First-principles data

r2SCAN+rVV10 predicts that tetragonal (P42/nmc) Hf0.5Zr0.5O2 with Gd on 3.12% of the cation sites, Ga on 3.12% of the cation sites and compensating vacancies on 1.56% of the O sites (stress-free, one quasi-random Hf15Zr15GdGaO63 cell) (remark: the tetragonal cell is distorted, and is tetragonal only on average) has an effective coordination number around Ga of 4.0, a mean interatomic distance from Ga to its bonded neighbors of 1.876 Å, an effective coordination number around O of 3.2 and a mean interatomic distance from O to its bonded neighbors of 2.132 Å.

r2SCAN+rVV10 gives polar orthorhombic Hf0.5Zr0.5O2 (space group 29) with cation-site Ga at 6.25% and compensating O vacancies on 1.56% of the O sublattice (epitaxially strained to the (111) plane of the polar phase at +2% biaxial strain, in its own lowest-energy orientation, single Hf15Zr15Ga2O63 SQS) an effective coordination number around Ga of 5.1, a mean interatomic distance from Ga to its bonded neighbors of 1.980 Å, an effective coordination number around Hf of 6.5, a mean interatomic distance from Hf to its bonded neighbors of 2.132 Å, an effective coordination number around Zr of 6.4 and a mean interatomic distance from Zr to its bonded neighbors of 2.142 Å.

r2SCAN+rVV10 predicts that boron-doped wurtzite Ga0.75Sc0.25N (4.17% of cation sites) (fully relaxed, single Ga34Sc12B2N48 SQS) has an effective coordination number around Ga of 4.0, a mean interatomic distance from Ga to its bonded neighbors of 1.953 Å, an effective coordination number around Sc of 4.0, a mean interatomic distance from Sc to its bonded neighbors of 2.071 Å, an effective coordination number around B of 3.9 and a mean interatomic distance from B to its bonded neighbors of 1.659 Å.

r2SCAN+rVV10 gives wurtzite-type GaN with beryllium substituted on 8.33% and germanium on 8.33% of the cation sites (fully relaxed, single Ga40Be4Ge4N48 SQS) an effective coordination number around Ga of 4.0, a mean interatomic distance from Ga to its bonded neighbors of 1.939 Å, an effective coordination number around Be of 4.0, a mean interatomic distance from Be to its bonded neighbors of 1.809 Å, an effective coordination number around Ge of 4.0 and a mean interatomic distance from Ge to its bonded neighbors of 1.875 Å.

r2SCAN+rVV10 predicts that wurtzite GaN with Be on 12.5% of the cation sites and Hf on 12.5% of the cation sites (stress-free, one quasi-random Ga36Be6Hf6N48 cell) has an effective coordination number around Ga of 4.0, a mean interatomic distance from Ga to its bonded neighbors of 1.948 Å, an effective coordination number around Hf of 4.0, a mean interatomic distance from Hf to its bonded neighbors of 2.034 Å, an effective coordination number around Be of 3.9 and a mean interatomic distance from Be to its bonded neighbors of 1.823 Å.

r2SCAN+rVV10 predicts that wurtzite-type GaN with zinc substituted on 16.7% and zirconium on 16.7% of the cation sites ((0001) film, εxx = εyy = 0%, single SQS cell (Ga32Zn8Zr8N48)) has an effective coordination number around Ga of 3.9, a mean interatomic distance from Ga to its bonded neighbors of 1.952 Å, an effective coordination number around Zn of 3.9, a mean interatomic distance from Zn to its bonded neighbors of 2.034 Å, an effective coordination number around Zr of 4.0 and a mean interatomic distance from Zr to its bonded neighbors of 2.065 Å.

r2SCAN+rVV10 gives GaN in the flat-layer P6_3/mmc-type hexagonal structure (planarity imposed), 25% of cation sites occupied by Sc (lattice-matched in plane to wurtzite (0001), biaxially strained by -1%, one SQS supercell (Ga36Sc12N48)) an effective coordination number around Ga of 3.1, a mean interatomic distance from Ga to its bonded neighbors of 1.840 Å, an effective coordination number around Sc of 3.9, a mean interatomic distance from Sc to its bonded neighbors of 2.024 Å, an effective coordination number around N of 3.1 and a mean interatomic distance from N to its bonded neighbors of 1.873 Å.

r2SCAN+rVV10 gives polar orthorhombic Hf0.5Zr0.5O2 (space group 29) with cation-site Ga at 12.5% and compensating O vacancies on 3.12% of the O sublattice ((111) film, εxx = εyy = +2%, single SQS cell (Hf14Zr14Ga4O62)) (remark: the polar phase is strongly distorted) an effective coordination number around Ga of 5.0, a mean interatomic distance from Ga to its bonded neighbors of 1.959 Å, an effective coordination number around Hf of 6.2, a mean interatomic distance from Hf to its bonded neighbors of 2.118 Å, an effective coordination number around Zr of 6.3 and a mean interatomic distance from Zr to its bonded neighbors of 2.134 Å.

r2SCAN+rVV10 gives wurtzite GaN with La on 33.3% of the cation sites (stress-free, one quasi-random Ga32La16N48 cell) an effective coordination number around Ga of 3.9, a mean interatomic distance from Ga to its bonded neighbors of 1.981 Å, an effective coordination number around La of 4.0, a mean interatomic distance from La to its bonded neighbors of 2.376 Å, an effective coordination number around N of 3.2 and a mean interatomic distance from N to its bonded neighbors of 2.019 Å.

r2SCAN+rVV10 predicts that Zn/Zr co-doped rocksalt GaN with 12.5% Zn and 12.5% Zr on the cation sites (fully relaxed, single Ga36Zn6Zr6N48 SQS) has an effective coordination number around Ga of 5.8, a mean interatomic distance from Ga to its bonded neighbors of 2.116 Å, an effective coordination number around Zr of 5.9, a mean interatomic distance from Zr to its bonded neighbors of 2.189 Å, an effective coordination number around Zn of 5.8 and a mean interatomic distance from Zn to its bonded neighbors of 2.199 Å.

r2SCAN+rVV10 gives Mg/Ti co-doped zinc-blende GaN (25% Mg and 25% Ti, as fractions of cation sites) (fully relaxed, single Ga24Mg12Ti12N48 SQS) an effective coordination number around Ga of 3.9, a mean interatomic distance from Ga to its bonded neighbors of 1.952 Å, an effective coordination number around Ti of 3.9, a mean interatomic distance from Ti to its bonded neighbors of 1.922 Å, an effective coordination number around Mg of 3.9 and a mean interatomic distance from Mg to its bonded neighbors of 2.056 Å.

r2SCAN+rVV10 predicts that GaN in the flat-layer P6_3/mmc-type hexagonal structure (planarity imposed), 8.33% of cation sites occupied by B (lattice-matched in plane to wurtzite (0001), biaxially strained by +2%, one SQS supercell (Ga44B4N48)) has an effective coordination number around Ga of 3.3, a mean interatomic distance from Ga to its bonded neighbors of 1.899 Å, an effective coordination number around B of 3.0, a mean interatomic distance from B to its bonded neighbors of 1.503 Å, an effective coordination number around N of 2.8 and a mean interatomic distance from N to its bonded neighbors of 1.798 Å.